Simulation summary

Ag1 Ca8 Rh2 (#8) by r2SCAN meta-GGA → elastic constant (C11) 56.6 GPa, elastic constant (C12) 16.5 GPa, elastic constant (C13) 16.0 GPa, elastic constant (C22) 57.3 GPa, elastic constant (C23) 18.7 GPa, elastic constant (C33) 36.6 GPa
Cu1 La1 S1 Te1 (#14) by r2SCAN meta-GGA → elastic constant (C11) 105 GPa, elastic constant (C12) 43.0 GPa, elastic constant (C13) 44.1 GPa, elastic constant (C22) 134 GPa, elastic constant (C23) 45.3 GPa, elastic constant (C33) 89.7 GPa
Ag1 B4 Pd12 (#204) by r2SCAN meta-GGA → elastic constant (C11) 266 GPa, elastic constant (C12) 109 GPa, elastic constant (C44) 10.8 GPa
Nd1 Pd1 Sb2 (#129) by r2SCAN meta-GGA → elastic constant (C11) 119 GPa, elastic constant (C12) 47.9 GPa, elastic constant (C13) 52.3 GPa, elastic constant (C33) 105 GPa, elastic constant (C44) 31.9 GPa, elastic constant (C66) 33.3 GPa
Ag1 Al2 Sc4 Zn1 (#166) by r2SCAN meta-GGA → elastic constant (C11) 166 GPa, elastic constant (C12) 50.2 GPa, elastic constant (C13) 32.6 GPa, elastic constant (C33) 184 GPa, elastic constant (C44) 40.7 GPa, elastic constant (C14) -24.8 GPa
As1 La1 O2 Ti1 (#63) by r2SCAN meta-GGA → elastic constant (C44) 65.8 GPa, elastic constant (C55) 91.4 GPa, elastic constant (C66) 77.4 GPa
Au2 Ca1 Sn2 (#12) by r2SCAN meta-GGA → elastic constant (C46) -2.5 GPa
MgTi4(PO4)6 (R-3) by r2SCAN meta-GGA → elastic constant (C15) -2.3 GPa
Al1 V5 W2 (#139) by r2SCAN meta-GGA → elastic constant (C11) 328 GPa, elastic constant (C12) 160 GPa, elastic constant (C13) 164 GPa, elastic constant (C33) 330 GPa, elastic constant (C44) 97.8 GPa, elastic constant (C66) 103 GPa
NiGaTeO6 (P-31c) by r2SCAN+U → elastic constant (C11) 301 GPa, elastic constant (C12) 133 GPa, elastic constant (C13) 92.4 GPa, elastic constant (C33) 194 GPa, elastic constant (C44) 72.2 GPa, elastic constant (C15) -7.6 GPa
C30H22 (#2) by r2SCAN+rVV10 → elastic constant (C24) -0.5 GPa, elastic constant (C25) -1.3 GPa, elastic constant (C26) -2.6 GPa, elastic constant (C34) 0.5 GPa, elastic constant (C35) 0.5 GPa, elastic constant (C36) 0.8 GPa
Ag2 Al1 Sr1 Zn1 (#44) by r2SCAN meta-GGA → elastic constant (C44) 19.8 GPa, elastic constant (C55) 24.3 GPa, elastic constant (C66) 13.9 GPa
Mg1 Sc2 Sn3 (#15) by r2SCAN meta-GGA → elastic constant (C44) 18.1 GPa, elastic constant (C55) 49.3 GPa, elastic constant (C66) 25.6 GPa, elastic constant (C15) 9.5 GPa, elastic constant (C25) 0.8 GPa, elastic constant (C35) 7.2 GPa
LaYRhGa (Amm2) by r2SCAN meta-GGA → elastic constant (C44) 33.0 GPa, elastic constant (C55) 33.4 GPa, elastic constant (C66) 23.5 GPa
C3H19NNa2O12P2 (#2) by r2SCAN+rVV10 → elastic constant (C44) 17.3 GPa, elastic constant (C55) 12.1 GPa, elastic constant (C66) 16.6 GPa, elastic constant (C14) 0.8 GPa, elastic constant (C15) 0.1 GPa, elastic constant (C16) 0.0 GPa
Th (Im-3m) by r2SCAN meta-GGA (remark: elastically unstable) → elastic constant (C11) 34.1 GPa, elastic constant (C12) 72.6 GPa, elastic constant (C44) 38.1 GPa